1. GeSi3H, atomically thin sheet, Br substitution at the outermost H sites: HSE06@PBE theoretical band gap 1.1 eV